formula, symmetry, method, result
Ti2CoNiPt2Al2, P-4m2, r2SCAN with spin–orbit coupling, "orbital moments (spins along a, Co) 0.039 μB; orbital moments (spins along b, Ti) -0.007 μB; orbital moments (spins along b, Co) 0.036 μB"
Mg2CrTiN4, P2/m, r2SCAN with spin–orbit coupling, "orbital moments (spins along [0.19 0 1], Cr) -0.031 μB"
FeCoPt, P63/mmc, r2SCAN with spin–orbit coupling, "orbital moments (spins along c, Fe) 0.071 μB; orbital moments (spins along c, Co) 0.036 μB; orbital moments (spins along a, Fe) 0.073 μB; orbital moments (spins along a, Co) 0.061 μB; orbital moments (spins along a, Pt) 0.072 μB"
Nb2Fe3Ga, P63/mmc, r2SCAN with spin–orbit coupling, "orbital moments (spins along c, Nb) -0.002 μB; orbital moments (spins along c, Fe) 0.049 μB; orbital moments (spins along a, Fe) 0.052 μB"
Al2CrS4, P-1, r2SCAN with spin–orbit coupling, "orbital moments (spins along [1 −0.90 −0.16], Cr) -0.007 μB"
V6CrRh, Cmmm, r2SCAN with spin–orbit coupling, "orbital moments (spins along [−0.94 1 0], Cr) -0.003 μB"
Hf2VPd9, P4/mmm, r2SCAN with spin–orbit coupling, "orbital moments (spins along c, V) -0.006 μB; orbital moments (spins along a, V) -0.014 μB"
YMnAl4, Pmma, r2SCAN with spin–orbit coupling, "orbital moments (spins along c, Y) -0.006 μB; orbital moments (spins along c, Mn) 0.024 μB; orbital moments (spins along a, Y) -0.006 μB; orbital moments (spins along a, Mn) 0.022 μB"
CrCo2Ni6, Fmmm, r2SCAN with spin–orbit coupling, "orbital moments (spins along b, Cr) 0.005 μB"
ThFe2SiC, Cmcm, r2SCAN with spin–orbit coupling, "orbital moments (spins along a, Fe) 0.054 μB"
Ta2Co2Au, P4/mbm, r2SCAN with spin–orbit coupling, "orbital moments (spins along c, Ta) -0.007 μB; orbital moments (spins along a, Ta) -0.006 μB"
HfVAl2, P4/mmm, r2SCAN with spin–orbit coupling, "orbital moments (spins along a, Hf) -0.021 μB"
Hf3Fe2Au, P4/mmm, r2SCAN with spin–orbit coupling, "orbital moments (spins along a, Fe) 0.039 μB"
CrPO4·H2O, C2/c, r2SCAN with spin–orbit coupling, "orbital moments (spins along [1 0 0.77], Cr) -0.024 μB; orbital moments (spins along [3 0 −4], Cr) -0.026 μB"
V14WFe, Cmmm, r2SCAN with spin–orbit coupling, "orbital moments (spins along a, W) -0.007 μB; orbital moments (spins along a, Fe) 0.035 μB; orbital moments (spins along b, W) -0.008 μB; orbital moments (spins along b, Fe) 0.041 μB"
alpha″-Fe8N, -, r2SCAN with spin–orbit coupling, "orbital moments (spins along a, N) -0.005 μB"
CaFeO2I, C2/m, r2SCAN with spin–orbit coupling, "orbital moments (spins along [0.63 1 −0.40], Fe) 0.018 μB; orbital moments (spins along [−0.12 1 0.12], Fe) 0.017 μB"
MoCr2B4, Immm, r2SCAN with spin–orbit coupling, "orbital moments (spins along [0.83 0 1], Mo) -0.001 μB; orbital moments (spins along [0.83 0 1], Cr) -0.003 μB; orbital moments (spins along b, Cr) 0.000 μB"
MnSn2, Fddd, r2SCAN with spin–orbit coupling, "orbital moments (spins along a, Mn) 0.023 μB; orbital moments (spins along c, Mn) 0.030 μB"
FeRh4Ir, Pmmm, r2SCAN with spin–orbit coupling, "orbital moments (spins along b, Fe) 0.059 μB"
Ni5RhCu2, Immm, r2SCAN with spin–orbit coupling, "orbital moments (spins along a, Rh) 0.048 μB"
MgCrRh4In2, P4/mmm, r2SCAN with spin–orbit coupling, "orbital moments (spins along c, Cr) 0.008 μB; orbital moments (spins along a, Cr) 0.006 μB"
MoCrRuPt, Pmmm, r2SCAN with spin–orbit coupling, "orbital moments (spins along c, Cr) 0.015 μB; orbital moments (spins along c, Pt) 0.023 μB; orbital moments (spins along a, Mo) -0.003 μB; orbital moments (spins along a, Cr) 0.007 μB"
CrAu8Ga2, C2/m, r2SCAN with spin–orbit coupling, "orbital moments (spins along b, Cr) -0.020 μB; orbital moments (spins along [1 0 0.04], Cr) -0.027 μB"
Fe2Ni8In, C2/m, r2SCAN with spin–orbit coupling, "orbital moments (spins along [3 0 −4], Fe) 0.056 μB; orbital moments (spins along b, Fe) 0.053 μB"
CrCo4Al5, P4/mmm, r2SCAN with spin–orbit coupling, "orbital moments (spins along c, Cr) -0.007 μB; orbital moments (spins along a, Cr) -0.011 μB"
In2CrF6, P-1, r2SCAN with spin–orbit coupling, "orbital moments (spins along [1 −0.38 0.38], Cr) -0.035 μB; orbital moments (spins along [−0.05 0.85 1], Cr) -0.013 μB"
MnCu2Al3, P4/mmm, r2SCAN with spin–orbit coupling, "orbital moments (spins along c, Mn) 0.022 μB; orbital moments (spins along a, Mn) 0.016 μB"
Y2V2Co15, R-3m, r2SCAN with spin–orbit coupling, "orbital moments (spins along c, Y) -0.024 μB; orbital moments (spins along c, V) -0.025 μB; orbital moments (spins along a, Y) -0.018 μB"
MgMn3Ru3As4, P-6m2, r2SCAN with spin–orbit coupling, "orbital moments (spins along c, Mn) 0.025 μB; orbital moments (spins along c, Ru) 0.016 μB; orbital moments (spins along a, Mn) 0.020 μB; orbital moments (spins along a, Ru) 0.013 μB"
V6CrMn, Amm2, r2SCAN with spin–orbit coupling, "orbital moments (spins along c, Cr) -0.005 μB; orbital moments (spins along c, Mn) 0.010 μB; orbital moments (spins along a, Cr) -0.006 μB; orbital moments (spins along a, Mn) 0.011 μB"
Co3Pt2, Fdd2, r2SCAN with spin–orbit coupling, "orbital moments (spins along a, Pt) 0.109 μB; orbital moments (spins along b, Pt) 0.106 μB"